Simulation summary

| Crystal | Space group | System | Functional | Result |
|---|---|---|---|---|
| MgZnAsCl | P3m1 | - | DFT (LDA) | calculated band gap E_g 0.00 eV |
| B2PN | - | 2D sheet, isotropic in-plane strain of -3% | HSE03 | ionization potential (IP) 4.90 eV |